First-principles data

Crystal	Space group	Functional	Result
Fe2 Rb1 Se3	Cmcm, no. 63	DFT (r2SCAN)	average spin moment ms per Fe site including the moments it induces 3.75 Bohr magnetons
V2MnNiIr2Al2	P-4m2	DFT (r2SCAN)	average spin moment ms per V site including the moments it induces 1.39 Bohr magnetons; average spin moment ms per Mn site including the moments it induces 2.65 Bohr magnetons
Cr1 O6 Sc2 V1	R3, no. 146	r²SCAN+U	average spin moment ms per Cr site including the moments it induces 3 Bohr magnetons; average spin moment ms per V site including the moments it induces 2 Bohr magnetons
C5 Ca4 Co1 Ni2	C2/m, no. 12	DFT (r2SCAN)	average spin moment ms per Co site including the moments it induces 1.09 Bohr magnetons
Ca2 O6 Rh1 Zn1	P2_1/c, no. 14	DFT (r2SCAN)	average spin moment ms per Rh site including the moments it induces 3 Bohr magnetons
marcasite-type nickel diselenide	Pnnm, no. 58	DFT (r2SCAN)	average spin moment ms per Ni site including the moments it induces 1.5 Bohr magnetons
Al2 Hf1 Sc1	Cmmm, no. 65	DFT (r2SCAN)	average spin moment ms per Sc site including the moments it induces 0.54 Bohr magnetons
CoCrO4	Cmcm	r²SCAN+U	average spin moment ms per Co site including the moments it induces 3 Bohr magnetons
Ni1 O12 Ru2 Sr6	C2/m, no. 12	DFT (r2SCAN)	average spin moment ms per Ni site including the moments it induces 1.94 Bohr magnetons; average spin moment ms per Ru site including the moments it induces 2.79 Bohr magnetons
Fe2 Ge3	R-3c, no. 167	DFT (r2SCAN)	average spin moment ms per Fe site including the moments it induces 1.4 Bohr magnetons
Ca1 Cl8 Li2 Mo1	P-1, no. 2	r²SCAN+U+rVV10	average spin moment ms per Mo site including the moments it induces 2 Bohr magnetons
Ce1 Co1 Fe2 O6	Pnn2, no. 34	DFT (r2SCAN)	average spin moment ms per Co site including the moments it induces 3.03 Bohr magnetons